Computed values

r2SCAN meta-GGA run on tetragonal BeNaAgSiSe4 (space group I-4), -1.6% uniaxial deformation along [110] finished: wavenumber of the lowest-lying optical phonon at the Brillouin zone centre (negative if imaginary) = 40.13 1/cm, average ε_∞ = 5.880, isotropically averaged refractive index n(λ → ∞) = 2.425
MS-B86bl run on tetragonal MgLa2InN (space group P4/mmm) finished: calculated band-gap energy = 0.00 eV
HSE06 hybrid DFT run on Mg2Ge2P3Sb (space group C2) finished: calculated minimum direct band gap = 1.639 eV
MACE-MPA-0 (machine-learned potential) run on tetragonal LaPdGeC (space group P4/nmm) finished: single-crystal elastic constant C44 = 43.92 GPa, Poisson's ratio (Hill) = 0.284, longitudinal sound velocity v_l (polycrystalline) = 4.366 km/s, shear sound speed (polycrystalline) = 2.398 km/s, Θ_D (elastic) = 300.8 K
OFR2 run on cubic Zr3TaC (space group Pm-3m) finished: N(E) within ~0.4 eV of E_F = 0.959 states/eV per atom
HSE06+D3(BJ) run on monoclinic TaNbCS2 (space group C2/m) finished: N(E) within ~0.2 eV of E_F = 0.225 states/eV per atom
r2SCAN meta-GGA run on HgZn3S3Te (space group R3m), +1.6% uniaxial strain along [1-100] (remark: without LO-TO splitting) finished: top zone-centre optical mode = 326 1/cm
HSE06 hybrid DFT run on tetragonal NdInO (space group P4/nmm) finished: net magnetization = 1.02 Bohr magnetons per atom
r2SCAN meta-GGA run on rhombohedral Hf5C2Ge2Sn (space group R3m) finished: density = 9.584 g/cm3, mean NN distance = 2.376 Å, lattice parameter a = 3.357 Å, c = 62.88 Å, mean first-shell distance at the Hf site = 2.415 Å
mBEEF run on tetragonal YTa2Ge2 (space group I4/mmm) finished: N(E) within ~0.2 eV of E_F = 0.278 states/eV per atom
CHGNet 0.3.0 (machine-learned potential) run on TaW5 (space group Cmmm), at 6 GPa finished: cell volume per atom = 16.1 Å³ per atom
r2SCAN meta-GGA run on K3VS2Se2 (space group Cmm2) finished: static dielectric constant κ = 2.9
r2SCAN meta-GGA run on monoclinic Mg2ZnO3 (space group Cc), +2.4% (001) biaxial strain finished: lattice parameter a = 5.715 Å, lattice parameter b = 9.887 Å, c = 5.528 Å, density = 3.674 g/cm3, mean NN distance = 1.981 Å, smallest first-neighbour distance of zinc = 1.996 Å
LDA (VWN) run on TiRhPt (space group Imm2) finished: calculated band-gap energy = 0.00 eV
r2SCAN meta-GGA run on tetragonal BaCu2As2 (space group P4/nmm), lattice parameters set to BaCu2Sb2 values finished: N(E) within ~0.2 eV of E_F = 0.415 states/eV per atom
TASK run on orthorhombic Sr2MgBi2 (space group Cmc21) finished: harmonic mean of the directional hole effective masses = 0.312 m_0
HSE06+BSE run on SnC2N2S2 (space group P-1) finished: binding energy of the lowest zero-momentum exciton = 0.549 eV, lowest dipole-allowed exciton energy = 2.710 eV, index of refraction n at a wavelength of 589 nm accounting for electron-hole attraction = 2.683
DFT (PBEsol) run on IrO2 (space group P42/mnm), -1% uniaxial strain along [100] finished: N(E) within ~0.2 eV of E_F = 0.474 states/eV per atom, energy difference ΔE with respect to the unstrained lattice = 0.308 meV atom⁻¹, σ (uniaxial, tension positive) = -0.953 GPa
rev-vdW-DF2 run on tetragonal Y2AgAl7 (space group P-4m2) finished: cell volume per atom = 19.6 Å³ per atom
MACE-MPA-0 (machine-learned potential) run on tetragonal SnCd4Se5 (space group I-4) finished: cell volume per atom = 32.0 Å³ per atom
PET-MAD-S 1.6 (machine-learned potential) run on rhombohedral TeSeO6 (space group R-3), 1/1 superlattice finished: Θ_D (elastic) = 696.0 K
DFT (PBEsol) run on tetragonal Sc3Pd2Au (space group P4/mmm) (remark: without LO-TO splitting) finished: top zone-centre optical mode = 233 1/cm
DFT (PBEsol) run on tetragonal ScGaAl2N4 (space group P-42m) finished: harmonic mean of the directional hole effective masses = 2.800 m_0, G_H = 76.77 GPa, VRH-averaged elastic modulus E = 201.7 GPa, single-crystal elastic constant C11 = 238.1 GPa, single-crystal elastic constant C12 = 148.1 GPa
HSE06 hybrid DFT run on hexagonal Ti2AgPtGa2 (space group P-6m2) (remark: doubtful: it includes the strain energy of another functional's geometry) finished: enthalpy of formation = -0.54 eV per atom
r2SCAN meta-GGA run on rhombohedral KTlPb2Cl6 (space group R3), +3% (10-10) biaxial strain finished: static dielectric constant κ = 20.6
WC run on cubic LiAlC (space group F-43m) finished: electron band mass = 0.27 m_0
DFT-LDA run on cubic Be4IrGa (space group F-43m) finished: cell volume per atom = 9.3 Å³ per atom
DFT (PBEsol) run on hexagonal LiICl2 (space group P63/mmc) finished: cell volume per atom = 26.4 Å³ per atom
HSE06 hybrid DFT run on rhombohedral LaGaF6 (space group R-3) finished: calculated minimum direct band gap = 9.052 eV
HSE06 hybrid DFT run on hexagonal TiNiSi (space group P63mc) finished: N(E) within ~0.2 eV of E_F = 0.208 states/eV per atom, G_H = 111.5 GPa, VRH-averaged elastic modulus E = 276.7 GPa, single-crystal elastic constant C11 = 349.5 GPa, single-crystal elastic constant C12 = 129.3 GPa, single-crystal elastic constant C13 = 98.96 GPa
DFT (PBEsol) run on BeInAlTe2Se2 (space group C2) finished: shear sound speed (polycrystalline) = 2.115 km/s, Θ_D (elastic) = 234.1 K, harmonic mean of the directional hole effective masses = 0.301 m_0
WC run on cubic LiTiPdGa (space group F-43m) finished: electron band mass = 2.25 m_0